- Ca2Rh5GaSi2 (P4/mbm): DFT-r2SCAN elastic stiffness constant C11 217 GPa, elastic stiffness constant C12 117 GPa, elastic stiffness constant C13 113 GPa, elastic stiffness constant C33 201 GPa, elastic stiffness constant C44 64.4 GPa, elastic stiffness constant C66 77.1 GPa